At the r²SCAN+rVV10 with HSE06 band edges level, P312 SrGeTeO6(0001) on P-3m1 CaMg2N2(0001) shows a VBM of SrGeTeO₆ relative to CaMg₂N₂ of -3.97 eV and a CBM of SrGeTeO₆ relative to CaMg₂N₂ of -2.03 eV. At the r²SCAN+rVV10 with HSE06 band edges level, the hexagonal BN(0001)/RbLaO₂(0001) heterointerface shows a VBM of BN relative to RbLaO₂ of -4.03 eV and a CBM of BN relative to RbLaO₂ of -3.26 eV.